CuTe5 (space group #63) was studied in rev-vdW-DF2, where its net magnetic moment equals 0.0 μB per atom. Within r²SCAN, Ir2SnSb (space group #26) is found to have a net magnetic moment of 0.0 μB per atom. Within r2SCAN+rVV10, MAB phase Mo2AlB2 (space group Cmmm) is found to have a net magnetic moment of 0.0 μB per atom. Zn2Ge2As3P (space group #5) was studied in HSE06, where its net magnetic moment equals 0.0 μB per atom. TaNbMoB6 (space group #187) was studied in r²SCAN (remark: the magnetic order is undecided), where its net magnetic moment equals 0.0 μB per atom. Within r2SCAN+rVV10, In2Sn (space group P-3m1) is found to have a net magnetic moment of 0.0 μB per atom. Ag2CoIO6 (space group #146) was studied in r2SCAN+U, where its net magnetic moment equals 0.0 μB per atom. Within r²SCAN, Ba4FeZnN2 (space group #123) (remark: the magnetic order is undecided) is found to have a net magnetic moment of 0.4 μB per atom. LiBeN (space group #160) was studied in vdW-DF3-opt2, where its net magnetic moment equals 0.0 μB per atom. Hf2MoC2N (space group #194) was studied in r²SCAN, where its net magnetic moment equals 0.0 μB per atom. Within r2SCAN+rVV10, CsRbMgHg2Te4 (space group #46) is found to have a net magnetic moment of 0.0 μB per atom. Within r²SCAN, CuAu4Sn (space group #146) is found to have a net magnetic moment of 0.0 μB per atom. Mg2Zr3C2O3 (space group #156) was studied in r²SCAN, where its net magnetic moment equals 0.0 μB per atom. Mn3Fe4Co8Ga (space group Pm-3m) was studied in r²SCAN, where its net magnetic moment equals 2.0 μB per atom. Within r²SCAN, Ba2Hf2Ge3O12 (space group #4) is found to have a net magnetic moment of 0.0 μB per atom. Within HSE06, Ca4SnO6 (space group R-3c) is found to have a net magnetic moment of 0.0 μB per atom. wurtzite InP (space group P63mc) was studied in r2SCAN+rVV10, where its net magnetic moment equals 0.0 μB per atom. Within r²SCAN, HgAs2 (space group #92) is found to have a net magnetic moment of 0.0 μB per atom. CuGa(CN)4 (space group #215) was studied in r2SCAN+D4, where its net magnetic moment equals 0.0 μB per atom. Within r²SCAN, Co5GaB2 (space group #140) (remark: the magnetic order is undecided) is found to have a net magnetic moment of 0.6 μB per atom. BaPbTi2O6 (space group I4mm) was studied in r²SCAN, where its net magnetic moment equals 0.0 μB per atom. Within r2SCAN+rVV10, NaAg3Ti2Se6 (space group #8) is found to have a net magnetic moment of 0.0 μB per atom. BaPtSb (space group #187) was studied in r2SCAN+rVV10, where its net magnetic moment equals 0.0 μB per atom. Within r2SCAN+rVV10, Ge3Se2S (space group #164) is found to have a net magnetic moment of 0.0 μB per atom. Li7MgTe2 (space group #160) was studied in r2SCAN+rVV10, where its net magnetic moment equals 0.0 μB per atom. Within r2SCAN+U, erbium nickelate perovskite (space group #14) (remark: 4f moments left out) is found to have a net magnetic moment of 0.2 μB per atom. Within r²SCAN, SrMg2Si2O7 (space group #15) is found to have a net magnetic moment of 0.0 μB per atom. SiTe (silicon monotelluride) (space group #12) was studied in r2SCAN+rVV10, where its net magnetic moment equals 0.0 μB per atom. NbN (niobium(III) nitride) (space group #189) was studied in r²SCAN, where its net magnetic moment equals 0.0 μB per atom. Cs4Cd2GeSiTe8 (space group #29) was studied in r2SCAN+rVV10, where its net magnetic moment equals 0.0 μB per atom. Within r2SCAN+rVV10, ZnBe4Se5 (space group #160) is found to have a net magnetic moment of 0.0 μB per atom. Within HSE06, Hf2GeO6 (space group #136) is found to have a net magnetic moment of 0.0 μB per atom.